Computed values

With r²SCAN+rVV10, we obtain for monoclinic C8H18N4O4 (space group #14) a ΔE(VB1–VB2) of 0.00 eV.
Calculations on monoclinic Ba5Au2O2 (space group #12) with r²SCAN+rVV10 yield a Ba–O nearest-neighbor distance of 2.48 angstrom and a Ba–Au nearest-neighbor distance of 3.23 angstrom.
Calculations on orthorhombic Zr3NiIr2Ga2Al (space group #38) with r2SCAN yield a wavelength at the reflectance minimum of 560 nm and a reflectivity at the dip of 51 %.
With r2SCAN, we obtain for tetragonal Pd15PtSn4 (space group #123) a formation energy from the elements of -0.40 eV per atom.
Calculations on orthorhombic LiSb2F7 (space group #62) with r²SCAN+rVV10 shifted to the HSE06 gap yield a direct absorption onset at α = 1 μm⁻¹ of 5.98 eV, a theoretical offset of the absorption onset above the band gap of 0.05 eV, a direct absorption onset at α = 10 μm⁻¹ of 6.26 eV, a direct optical absorption coefficient α at λ = 589 nm of 0.00 per μm and a photovoltaic efficiency limit of a 0.5 μm film from direct optical transitions of 0.0 %.
With r2SCAN, we obtain for DyPdSn (space group Pnma) an average Bader charge of Dy of 1.61 e, an average Bader charge of Pd of -1.19 e and an average Bader charge of Sn of -0.41 e.
Calculations on tetragonal BaScPt2Al (space group #119) with r2SCAN yield an orbital-resolved DOS at EF for Ba 5d (eV⁻¹ per Ba atom) of 0.66, an orbital-resolved DOS at EF for Sc 3d (eV⁻¹ per Sc atom) of 0.82, an orbital-resolved DOS at EF for Pt 5d (eV⁻¹ per Pt atom) of 0.21 and an orbital-resolved DOS at EF for Al 3p (eV⁻¹ per Al atom) of 0.75.
With r²SCAN+rVV10 shifted to the HSE06 gap, we obtain for C5H7N3O2 (space group P-1) a refractive index at 589 nm nearly normal to the ac plane of 1.50, a refractive index at 589 nm in a direction 19° from the a axis of 1.79 and a principal refractive index at 589 nm (axis inclined 15° to c) of 1.86.
Calculations on orthorhombic WB2 (space group #59) with r2SCAN (remark: metallic, and in good metals electrons carry most of the heat) yield a Wiedemann–Franz estimate of κe at T = 300 K of 75 W m-1 K-1, a B/G of 1.27, a longitudinal elastic wave velocity (vl) of 7.42 km s⁻¹, a speed of sound (transverse waves) of 4.60 km s⁻¹, an average speed of sound of 5.07 km s⁻¹, a Debye temperature TD of 712 K and a minimum phonon thermal conductivity of 2.1 W m-1 K-1.
Calculations on monoclinic CsKVBr6 (space group #8) with r²SCAN+U+rVV10 yield an EFG Vzz (Cs) of 3.59 ×10²¹ V/m², a (Vxx − Vyy)/Vzz at the Cs site of 0.66, an abs(CQ) for Cs of 0.298 MHz, a highest Cs NQR frequency of 0.061 MHz, an EFG Vzz (K) of 0.33 ×10²¹ V/m² and a (Vxx − Vyy)/Vzz at the K site of 0.88.
Calculations on orthorhombic Tl2BeF4 (space group #62) with r²SCAN shifted to the HSE06 gap yield a direct absorption onset at α = 1 μm⁻¹ of 5.51 eV, a theoretical offset of the absorption onset above the band gap of 0.09 eV, a direct absorption onset at α = 10 μm⁻¹ of 5.65 eV, a direct optical absorption coefficient α at λ = 589 nm of 0.00 per μm and a photovoltaic efficiency limit of a 0.5 μm film from direct optical transitions of 0.0 %.
With r2SCAN, we obtain for orthorhombic YCu4Si2 (space group #65) a reflectivity for light of wavelength 450 nm of 45 %, a reflectivity for light of wavelength 550 nm of 45 %, a reflectivity for light of wavelength 633 nm of 53 % and a reflectivity for light of wavelength 650 nm of 54 %.
With r2SCAN, we obtain for monoclinic Y2Pt2Si (space group #15) a Pt–Si nearest-neighbor distance of 2.52 angstrom and an Y–Pt nearest-neighbor distance of 2.99 angstrom.
With r2SCAN, we obtain for monoclinic Sc6BiAs3P2 (space group #12) a real part ε1 of the complex permittivity for 633 nm light of 8.9 and an optical dielectric constant (imaginary part, 633 nm) of 14.
Calculations on monoclinic Fr2NpS3 (space group #15) with r²SCAN+rVV10 yield a Np–S nearest-neighbor distance of 2.51 angstrom and a Fr–S nearest-neighbor distance of 3.54 angstrom.
Calculations on orthorhombic FrNaHgSe2 (space group #67) with r²SCAN+rVV10 yield a mh* (∥ b) of 0.97 m0, a hole mass parallel to the c-axis of 1.5 m0 and an a-axis hole effective mass of 14 m0.
With HSE06, we obtain for monoclinic W2O2(PO4)(P2O7) (space group #14) a theoretical direct gap Eg^dir of 1.18 eV.
With r2SCAN, we obtain for BaCePt2As2 (space group P-3m1) an average Bader volume of Ba of 26.2 Å3, an average Bader volume of Ce of 19.6 Å3, an average Bader volume of Pt of 25.5 Å3 and an average Bader volume of As of 23.1 Å3.
Calculations on C15H18N2O3 (space group P-1) with r²SCAN+rVV10 yield a C 2p orbital occupancy per atom of 2.7, a normalized first moment of the occupied C 2p projected density of states about the VBM of -5.37 eV, a H 1s orbital occupancy per atom of 0.6, a normalized first moment of the occupied H 1s projected density of states about the VBM of -5.57 eV, an O 2p orbital occupancy per atom of 4.4 and a normalized first moment of the occupied O 2p projected density of states about the VBM of -4.27 eV.
With r²SCAN+U, we obtain for cubic Rb2MgVF6 (space group #225) a Curie–Weiss temperature of -0.80 K.
Calculations on monoclinic La3Rh4Al2 (space group #12) with r2SCAN yield a formation energy from the elements of -0.85 eV per atom.
With r2SCAN, we obtain for orthorhombic AgScSnSeS2 (space group #63) an electron density-of-states effective mass of 1.9 m0, a Nc at 300 K of 6.7e+19 cm⁻³, a gap to the next-higher conduction band of 0.00 eV, a mh of 0.95 m0, a hole DOS effective mass of 1.5 m0 and an effective density of states in the valence band at 300 K of 4.4e+19 cm⁻³.
Calculations on monoclinic Ca6CuAu3 (space group #11) with r2SCAN yield a V/N of 28.6 A^3/atom.
With r2SCAN, we obtain for rhombohedral Sc4Rh2PdGa (space group #166) a Ga 4s orbital occupancy per atom of 1.3, a barycentre of the filled part of the Ga 4s band referenced to the Fermi energy of -6.73 eV, a Ga 4p orbital occupancy per atom of 2.7 and a barycentre of the filled part of the Ga 4p band referenced to the Fermi energy of -2.52 eV.
With r2SCAN, we obtain for tetragonal YbCuSb2 (space group #129) a wavelength at the reflectance minimum of 490 nm and a reflectivity at the dip of 30 %.
With r²SCAN+rVV10, we obtain for NbO2Br (space group Pnma) an average Bader charge of Nb of 2.76 e, an average Bader charge of O of -1.13 e and an average Bader charge of Br of -0.51 e.
With r2SCAN, we obtain for rhombohedral BePtF6 (space group #148) a formation energy from the elements of -2.16 eV per atom.
Calculations on orthorhombic PdInGa (space group #62) with r2SCAN yield a Pd 4d orbital occupancy per atom of 9.3, a barycentre of the filled part of the Pd 4d band referenced to the Fermi energy of -3.84 eV, an In 5s orbital occupancy per atom of 1.1, a barycentre of the filled part of the In 5s band referenced to the Fermi energy of -5.64 eV, an In 5p orbital occupancy per atom of 1.8 and a barycentre of the filled part of the In 5p band referenced to the Fermi energy of -3.98 eV.
Calculations on tetragonal YIn2Ga (space group #123) with r2SCAN (remark: metallic, and in good metals electrons carry most of the heat) yield a B/G of 2.09, a longitudinal elastic wave velocity (vl) of 3.86 km s⁻¹, a speed of sound (transverse waves) of 2.09 km s⁻¹, an average speed of sound of 2.33 km s⁻¹, a Debye temperature TD of 244 K and a minimum phonon thermal conductivity of 0.56 W m-1 K-1.
With r2SCAN, we obtain for IrPt4Cu3 (space group I4/mmm) an Ir 5d orbital occupancy per atom of 8.0, a barycentre of the filled part of the Ir 5d band referenced to the Fermi energy of -3.11 eV, a Pt 5d orbital occupancy per atom of 9.0, a barycentre of the filled part of the Pt 5d band referenced to the Fermi energy of -3.51 eV, a Cu 3d orbital occupancy per atom of 9.7 and a barycentre of the filled part of the Cu 3d band referenced to the Fermi energy of -2.41 eV.
Calculations on cubic Ca6HfO8 (space group #225) with GW (G0W0@r²SCAN) yield a theoretical direct gap Eg^dir of 6.99 eV, a quasiparticle renormalization factor Z at the VBM of 0.78, a CBM quasiparticle weight Z of 0.84, a theoretical band gap in the presence of spin-orbit coupling of 6.95 eV and a theoretical min. direct gap (incl. SOC) of 6.95 eV.
Calculations on monoclinic PdAgAu4 (space group #12) with r2SCAN yield a DOS at EF with SOC of 0.27 per eV per atom.